Calculated properties

When Sn₄Pb₂TeSe₅ (C2) is calculated with LDA (remark: doubtful: it includes the strain energy of another functional's geometry), the ΔH_mix relative to PbSn₂Te₃ (Immm) and PbSn₂Se₃ (Immm) is 11.41 meV atom⁻¹.